formula & case & method & calculated band gap E$_g$ [eV] & expt. \\
\hline
GaAs & at the r²SCAN equilibrium geometry & B3LYP & 1.44 & band gap = 1.43 eV (bulk) \\